First-principles data

- Cr₂CuC (space group Pmmn, No. 59): r2SCAN-L (remark: doubtful: the average over energy may be far from the value at the Fermi level itself, and can even change the other way) density of electronic states g(E) within roughly 0.4 eV on either side of the Fermi level 0.898 states/eV per atom
- VNi₇ (space group Fm-3m, No. 225): DFT-PBEsol density of electronic states g(E) within roughly 0.4 eV on either side of the Fermi level 1.426 states/eV per atom, spin polarization near EF -17.64 %, largest single-site spin moment (m_max) 0.517 μB
- MoRu₅ (space group P-6m2, No. 187), tungsten dopant on a molybdenum site, 16.7% W: DFT-r2SCAN density of electronic states g(E) within roughly 0.4 eV on either side of the Fermi level 0.883 states/eV per atom
- ZrTiSe₄ (space group P2/m, No. 10), aluminum dopant on a zirconium site, 1 in 4: DFT-r2SCAN density of electronic states g(E) within roughly 0.4 eV on either side of the Fermi level 0.209 states/eV per atom
- Zr₄PN₂ (space group Cmcm, No. 63), neutral boron in an interstitial position, 28-atom cell: HISS density of electronic states g(E) within roughly 0.4 eV on either side of the Fermi level 0.321 states/eV per atom
- LaCoGe (space group P4/nmm, No. 129), neutral germanium interstitial, 24-atom cell: DFT-r2SCAN density of electronic states g(E) within roughly 0.4 eV on either side of the Fermi level 0.648 states/eV per atom, spin polarization near EF 5.84 %, net magnetic moment of the simulation cell (spin only) 4.017 μB, largest single-site spin moment (m_max) 1.090 μB
- CaYS₂ (space group R-3m, No. 166), lead dopant on a calcium site, 1 in 7: DFT-PBEsol density of electronic states g(E) within roughly 0.4 eV on either side of the Fermi level 0.349 states/eV per atom
- Co₂Ir₃Al₅ (space group C2/m, No. 12): OFR2 density of electronic states g(E) within roughly 0.4 eV on either side of the Fermi level 0.416 states/eV per atom